Computed values

C6H8N2O4 in P21/c, #14
functional: r²SCAN+rVV10
electron effective mass me* at 2° from a: 3.5 m_0
electron mass parallel to the b-axis: 10 m_0
me* at 2° from the ab-plane normal: 29 m_0

BaNdCuO2(BO3) in P4bm, #100
functional: r2SCAN meta-GGA
conduction-band effective mass parallel to the ab plane: 0.67 m_0
conduction-band effective mass along c: 41 m_0

FrPbI2Br in P4/mmm, #123
functional: r²SCAN+rVV10
conduction-band effective mass parallel to the ab plane: 0.14 m_0
conduction-band effective mass along c: 0.94 m_0

Cs3RuCl6 in C2/m, #12
functional: r²SCAN+rVV10
electron mass parallel to the b-axis: 11 m_0
effective mass of electrons at an angle of 2° to [10−1]: 18 m_0
me* at 24° from the ab-plane normal: 38 m_0

ordered Cs0.75Na0.25Ge in Cmcm, #63
functional: r2SCAN meta-GGA
electron mass parallel to the b-axis: 0.40 m_0
me*[100]: 0.46 m_0
conduction-band effective mass along c: 0.51 m_0

GdPaO4 in R-3m, #166
functional: r2SCAN meta-GGA
conduction-band effective mass parallel to the ab plane: 2.8 m_0
conduction-band effective mass along c: 5.4 m_0

AgInSeS in Cc, #9
functional: r²SCAN+rVV10
me* at 17° from the ab-plane normal: 0.10 m_0
electron effective mass me* at 17° from a: 0.11 m_0
electron mass parallel to the b-axis: 0.13 m_0

Mg2As2O5 in P-1
functional: r2SCAN meta-GGA
effective mass of electrons at an angle of 13° to [01−1]: 0.65 m_0
electron effective mass me* at 15° from a: 1.1 m_0
effective mass of electrons at an angle of 9° to [011]: 34 m_0

Zn3MnFe8O16 in P-4m2, #115
functional: r²SCAN+U
conduction-band effective mass parallel to the ab plane: 1.7 m_0

γ-Er2Si2O7
functional: r2SCAN meta-GGA
effective mass of electrons at an angle of 13° to [10−1]: 0.49 m_0
electron mass parallel to the b-axis: 0.50 m_0
effective mass of electrons at an angle of 4° to [101]: 0.51 m_0

YInTe3 in Ama2
functional: r²SCAN+rVV10
me*[100]: 0.26 m_0
conduction-band effective mass along c: 0.31 m_0
electron mass parallel to the b-axis: 1.1 m_0

ErHP4O12 in P21/c
functional: r2SCAN meta-GGA
effective electron mass at 8° to the c direction: 0.57 m_0
me* perpendicular to that axis: 0.54 m_0

C16H11CdIN2O in P-1, #2
functional: r²SCAN+rVV10
effective mass of electrons at an angle of 15° to [1−11]: 0.91 m_0
effective mass of electrons at an angle of 12° to [1−1−1]: 8.6 m_0
effective mass of electrons at an angle of 14° to [110]: 36 m_0

Zn2InTeO6 in C2/c
functional: r2SCAN meta-GGA
effective mass of electrons at an angle of 18° to [10−1]: 1.0 m_0
electron mass parallel to the b-axis: 2.6 m_0
effective mass of electrons at an angle of 13° to [101]: 2.7 m_0

RbK2LuV2O8 in P-3m1, #164
functional: r2SCAN meta-GGA
conduction-band effective mass parallel to the ab plane: 1.5 m_0
conduction-band effective mass along c: 3.5 m_0

Rb2VSe2S in C2/m, #12
functional: r²SCAN+rVV10
effective mass of electrons at an angle of 21° to [101]: 1.5 m_0
electron effective mass along [10−1]: 3.4 m_0
electron mass parallel to the b-axis: 6.6 m_0